Simulation summary

Crystal & Symmetry & Theory & Result \\
\hline
orthorhombic VCr$_2$Mn & Immm & r2SCAN meta-GGA & states at the Fermi level per eV per atom of its element (V 3d) 0.15; states at the Fermi level per eV per atom of its element (Cr 3d) 0.070; states at the Fermi level per eV per atom of its element (Mn 3d) 0.091 \\
RbPaOS2 & P21/m & r2SCAN+rVV10 shifted to the HSE06 gap & onset of direct absorption at 1 per μm 3.62 eV; theoretical onset above band gap 0.15 eV; onset of direct absorption at 10 per μm 3.70 eV; direct absorption at 589 nm 0.00 per μm; efficiency of an ideal solar cell 0.5 μm thick by direct absorption 0.9 % \\
rhombohedral Rb$_2$K$_2$BeAs$_2$ & R-3m & r2SCAN+rVV10 & volume 35.8 Å³ per atom \\
hexagonal La$_2$OSeF$_2$ & P6$_3$/m & r2SCAN meta-GGA & electrons per atom (filled shells, La 5d) 1.2; band centre from the valence band top (filled shells, La 5d) -3.29 eV; electrons per atom (filled shells, La 4f) 0.2; band centre from the valence band top (filled shells, La 4f) -2.34 eV; electrons per atom (filled shells, O 2p) 4.7; band centre from the valence band top (filled shells, O 2p) -2.48 eV \\
rhombohedral YZrP$_2$ & R-3m & r2SCAN meta-GGA & interband ε2 (3 eV) 10; interband ε2 (5 eV) 10 \\
orthorhombic Mg$_3$Au$_2$Zn$_2$ & Cmmm & r2SCAN meta-GGA & elastic constant (C11) 131 GPa; elastic constant (C12) 69.5 GPa; elastic constant (C13) 65.4 GPa; elastic constant (C22) 158 GPa; elastic constant (C23) 45.4 GPa; elastic constant (C33) 100 GPa \\
rhombohedral Yb$_3$Ag$_2$Al$_7$ & R-3m & r2SCAN meta-GGA & width of hyperbolic range 0.00 eV; mean interband ε2 from 800 to 2500 nm 47 \\
KGe2V3O9 & P63/mmc & r2SCAN+U & mean Bader charge (K) 0.89 e; mean Bader charge (Ge) 2.49 e; mean Bader charge (V) 1.96 e; mean Bader charge (O) -1.30 e \\
monoclinic C$_{17}$H$_{16}$ClCuN$_3$O$_2$ & P2$_1$ & r2SCAN+rVV10 & energy above hull 193 meV/atom; cohesive energy 5.01 eV/atom; density 1.63 g/cm³ \\
monoclinic Na$_3$Cu$_2$SbO$_6$ & C2/m & r2SCAN+U & mean spins with what they induce (Cu) 1 μB \\
trigonal CaPbMnCl$_6$ & P-31c & HSE06 hybrid DFT & sizes of the largest moments within atomic spheres (Mn) 4.50 μB \\
orthorhombic RuPdZnSn & Pmmm & r2SCAN meta-GGA & states at the Fermi level 0.38 per eV per atom \\
monoclinic C$_6$H$_5$FN$_2$O & P2$_1$/c & r2SCAN+rVV10 & nearest neighbours (H–O) 1.00 Å; nearest neighbours (C–H) 1.08 Å; nearest neighbours (C–N) 1.28 Å; nearest neighbours (C–F) 1.35 Å \\
orthorhombic Co$_5$Si & Pmmn & r2SCAN meta-GGA & elastic constant (C11) 263 GPa; elastic constant (C12) 174 GPa; elastic constant (C13) 157 GPa; elastic constant (C22) 343 GPa; elastic constant (C23) 51.0 GPa; elastic constant (C33) 366 GPa \\
orthorhombic La$_4$SbNSe$_2$ & Cmcm & r2SCAN+rVV10 & quadrupole coupling size (N) 0.548 MHz; highest NQR line (N) 0.411 MHz; field gradient Vzz (Se) 1.83 ×10²¹ V/m²; field gradient's asymmetry (Se) 0.43 \\
tetragonal Sc$_4$Co$_3$Al$_{16}$ & P4/mmm & r2SCAN meta-GGA & unscreened plasma energy of free electrons 2.64 eV; least unscreened plasma energy over polarisations 1.61 eV; lowest plasmon 16.02 eV; sunlight absorbed by an opaque piece 44 %; daylight through a 10 nm film 19 %; width of hyperbolic range 0.00 eV \\
hexagonal ZrRh$_6$Ge$_3$P & P-6m2 & r2SCAN meta-GGA & colour CIELAB (L*) 78; colour CIELAB (a*) -3; colour CIELAB (b*) 2; colour CIELAB (C*) 3 \\
tetragonal YPt$_6$Al & P4/mmm & r2SCAN meta-GGA & field gradient Vzz (Y) 0.75 ×10²¹ V/m²; field gradient's asymmetry (Y) 0.00; field gradient Vzz (Al) -0.47 ×10²¹ V/m²; field gradient's asymmetry (Al) 0.00; quadrupole coupling size (Al) 1.67 MHz; highest NQR line (Al) 0.502 MHz \\
monoclinic MnTa$_2$S$_6$ & C2/m & r2SCAN+rVV10 shifted to the HSE06 gap & refractive index at 589 nm (at 3° from b) 3.16; refractive index at 589 nm (at 4° from a) 3.18; refractive index at 589 nm (nearly perpendicular to the ab plane) 3.70 \\
rhombohedral Li$_4$CeY$_3$S$_8$ & R-3m & r2SCAN meta-GGA & other spins edge below the valence band top 1.92 eV; other spins edge above the conduction band bottom 0.05 eV \\
monoclinic Tl$_3$IF$_2$ & P2$_1$/m & r2SCAN shifted to the HSE06 gap + spin-orbit coupling & refractive index at long wavelengths 2.31; electronic permittivity 5.32; refractive index at 589 nm 2.48; birefringence at long wavelengths 0.063; birefringence at 589 nm 0.090; Abbe number 9.1 \\
hexagonal Zr$_2$Fe$_3$Ni & P6$_3$/mmc & r2SCAN meta-GGA & mean Bader basin volume (Zr) 14.3 Å³; mean Bader basin volume (Fe) 14.5 Å³; mean Bader basin volume (Ni) 15.2 Å³ \\
orthorhombic Cs$_3$PbBi$_2$ & Ibam & r2SCAN+rVV10 & volume 50.2 Å³ per atom \\
monoclinic Dy$_4$Ni$_2$InGe$_4$ & C2/m & r2SCAN meta-GGA & shear modulus 62.1 GPa; Young's modulus 154 GPa; Poisson ratio 0.24; density 9.02 g/cm³; hydrostatic bulk modulus 97.2 GPa; universal anisotropy index 0.28 \\
monoclinic Na$_5$CaTaP$_4$ & Cc & r2SCAN meta-GGA & quadrupole coupling size (Ta) 377 MHz; highest NQR line (Ta) 76.9 MHz \\
orthorhombic TlBa$_2$SbS$_5$ & Cmc2$_1$ & r2SCAN+rVV10 & field gradient Vzz (Tl) 20.8 ×10²¹ V/m²; field gradient's asymmetry (Tl) 0.58; field gradient Vzz (Sb) -17.8 ×10²¹ V/m²; field gradient's asymmetry (Sb) 0.01; quadrupole coupling size (Sb) 234 MHz; highest NQR line (Sb) 70.2 MHz \\
Na2Be2F7 & C2/m & HSE06 hybrid DFT & theoretical least direct gap 2.93 eV \\
hexagonal ScTi$_3$Ga$_3$ & P6$_3$/m & r2SCAN meta-GGA & interband ε2 (3 eV) 15; interband ε2 (5 eV) 8.6 \\
PrNi2Ge2 & I4/mmm & r2SCAN meta-GGA & electrons per atom (filled shells, Pr 5d) 2.3; band centre from the Fermi level (filled shells, Pr 5d) -2.59 eV; electrons per atom (filled shells, Ni 3d) 8.9; band centre from the Fermi level (filled shells, Ni 3d) -1.94 eV; electrons per atom (filled shells, Ge 4s) 1.4; band centre from the Fermi level (filled shells, Ge 4s) -9.10 eV \\
tetragonal Sc$_5$HfPd$_4$ & P4/mmm & r2SCAN meta-GGA & interband ε2 (0.5 eV) 65; interband ε2 (0.75 eV) 41; interband ε2 (1 eV) 38; interband ε2 (1.25 eV) 21; interband ε2 (1.5 eV) 13; interband ε2 (2 eV) 7.6 \\
orthorhombic Y$_3$Pt$_2$Au & Cmmm & r2SCAN meta-GGA & reflectance (450 nm) 31 %; reflectance (550 nm) 42 %; reflectance (633 nm) 43 %; reflectance (650 nm) 44 % \\
tetragonal Mg$_4$NiZn & I4/mcm & r2SCAN meta-GGA & resistivity times mean free path along worst axis 14.5 ×10⁻¹⁶ Ω m² \\